Compound & Space group & Method & Volume per atom [Å³ per atom] \\
\hline
AgLaRh & Pmma & r2SCAN meta-GGA & 24 \\
GaGe$_2$Si & I$\bar{4}$2d & r2SCAN meta-GGA & 22 \\